Computed values

| crystal | system | functional | remark | result |
|---|---|---|---|---|
| aqueous cleavage of the Si-Ge bond of Si(OH)2-Ge on an edge of a ten-atom cage cut from silicon and capped with H, as on a (100) face, with Si elsewhere (a cluster model of SiGe) by HF | 3 further explicit waters, etchant at 1 mol/L, associative path | ωB97M-V/C-PCM//B3LYP-D4 | this method missed its lab check; in ωB97M-V/SMD it lies below a neighboring minimum, so is no barrier from that side | Gibbs energy of the second transition state relative to the separated reactants (Si-Ge breaks, 25 °C) 50.1 kJ/mol |
| Ge–H cleavage of GeH2(GeH3)-H by NH2O⁻ (germanium cluster model, aqueous) | 3 further explicit waters, etchant at 1 mol/L, associative path | ωB97M-V/C-PCM//B3LYP-D4 | this method missed its lab check; no saddle was found, so a constrained structure stands in for it | Gibbs energy of the second transition state relative to the separated reactants (Ge-H breaks, 25 °C) 108.3 kJ/mol |
| splitting by HF2⁻ dissolved in water of the Si-Si bond between adjacent SiH2 units of the ring SiH2(SiH2)5 (a cluster standing in for amorphous silicon) | 3 further explicit waters, etchant at 1 mol/L, associative path | PBE0-D3(BJ)/SMD//B3LYP-D4 | this method missed its lab check; no saddle was found, so a constrained structure stands in for it | Gibbs energy of the second transition state relative to the separated reactants (Si-Si breaks, 25 °C) 101.8 kJ/mol |
| H3O⁺-mediated Al–P bond hydrolysis in Al(OH)2(H2O)–PH2 (AlP cluster model) in aqueous solution | 3 further explicit waters, etchant at 1 mol/L, hydrolysis | r2SCAN-D4/SMD//B3LYP-D4 | this method missed its lab check; in ωB97M-V/SMD it lies below a neighboring minimum, so is no barrier from that side; includes the metal's uptake of water; the metal may hold too few waters | Gibbs energy of the second transition state relative to the separated reactants (Al-P breaks, 25 °C) -69.2 kJ/mol |